- LaPdGeSi (Cmcm): DFT-r2SCAN L* 75, CIELAB a* 1, CIELAB yellow-blue coordinate b* 4, C*_ab 4
- Ba₂Ga₅Ge (Cmcm): DFT-r2SCAN L* 78, CIELAB a* 1, CIELAB yellow-blue coordinate b* -2, C*_ab 2
- YMg₄Ag₂ (P4₂/mnm): DFT-r2SCAN L* 88, CIELAB a* 0.00, CIELAB yellow-blue coordinate b* 6, C*_ab 6
- CuAg₄S₂ (R3̄m): DFT-r2SCAN L* 63, CIELAB a* 1, CIELAB yellow-blue coordinate b* 5, C*_ab 6
- La₃Bi₂Sb (Immm): r²SCAN+rVV10 L* 68, CIELAB a* -1, CIELAB yellow-blue coordinate b* -1, C*_ab 1
- Mg₈Ni₂Rh (C2/m): DFT-r2SCAN L* 80, CIELAB a* 1, CIELAB yellow-blue coordinate b* -7, C*_ab 7
- Zn₅Ga₂Al₄ (C2/m): DFT-r2SCAN L* 93, CIELAB a* 0.00, CIELAB yellow-blue coordinate b* 0.00, C*_ab 0.00
- Zr₃SiC (Cmcm): DFT-r2SCAN L* 72, CIELAB a* -1, CIELAB yellow-blue coordinate b* 1, C*_ab 2